orthorhombic gallium aluminum phosphide (Ga$_2$AlP$_3$) (F222, No. 22) / DFT-PBEsol / E$_f$ -0.06 eV/atom
hexagonal AlC$_2$PbSc$_4$ (P-6m2, No. 187) / r2SCAN-L / E$_f$ -0.64 eV/atom
tetragonal cadmium gallium lead arsenide (CdGa$_2$PbAs$_4$) (I-42m, No. 121) / r2SCAN-L / E$_f$ -0.20 eV/atom
trigonal Se$_4$Te$_2$VW$_2$ (P3m1, No. 156) / HSE06+D3(BJ) (remark: doubtful: it includes the strain energy of another functional's geometry) / E$_f$ -0.44 eV/atom
tetragonal intermetallic FeAu$_7$ (I4/mmm, No. 139) / DFT-r2SCAN (remark: doubtful: it includes the strain energy of another functional's geometry) / E$_f$ 0.09 eV/atom
hexagonal zinc lead tin nitride (ZnPbSn$_4$N$_2$) (P-6m2, No. 187) / r2SCAN+rVV10 / E$_f$ 0.33 eV/atom
monoclinic nickel palladium platinum germanide (NiPdPt$_6$Ge$_4$) (Pm, No. 6) / DFT-PBEsol / E$_f$ -0.38 eV/atom
orthorhombic intermetallic Ta$_2$Ni$_3$PdAu$_2$ (I2$_1$2$_1$2$_1$, No. 24) / DFT-r2SCAN / E$_f$ -0.19 eV/atom